Computed values

When Pb1 S1 [No. 186] is calculated with rev-vdW-DF2, the energy relative to the Cmcm structure is 28.21 meV/atom.